Crystal & Symmetry & System & Method & Result \\
\hline
BaSrMgB2S6 & Cm & +2% biaxial strain in the (100) plane & r²SCAN & distance from boron to the furthest atom in its first coordination sphere 1.838 Å; ε$_{zz}$ (z normal to the (100) plane) -1.252 % \\
GaBNP & Pmc2$_1$ & -1.2% uniaxial strain along [100] & r²SCAN & distance from boron to the furthest atom in its first coordination sphere 1.675 Å; strain averaged over the two transverse directions 0.199 % \\
AgCuB$_2$S$_2$Se$_2$ & C2 & +0.8% biaxial strain in the (010) plane & r²SCAN & distance from boron to the furthest atom in its first coordination sphere 2.114 Å; ε$_{zz}$ (z normal to the (010) plane) -1.051 % \\
VZr$_2$B$_4$ & Immm & -1.2% biaxial strain in the (001) plane & r²SCAN & distance from boron to the furthest atom in its first coordination sphere 1.752 Å; ε$_{zz}$ (z normal to the (001) plane) 1.104 % \\